DFT results

We ran r2SCAN+rVV10//rev-vdW-DF2 on the reaction Ru(dmbd)(CO)3* → Ru(CO)3* + dmbd* on Ru(10-15) precovered with 11.8 H per nm² (1.69 nm² cell, dmbd: 2,3-dimethylbutadiene) (remark: the same calculation in rev-vdW-DF2 missed its lab check on clean surfaces' barriers; the clean surface was searched harder than the layer; DFT didn't follow the whole path; it binds differently on the clean surface) and found that its energy of the transition state less that on the clean surface, both relative to the gas is 2.32 eV.